Simulation summary

With anisotropic Eliashberg theory in PBEsol, we obtain for orthorhombic AgPd$_{2}$Pt [Cmmm, #65] a superconducting temperature by anisotropic Eliashberg theory of 0.0 K.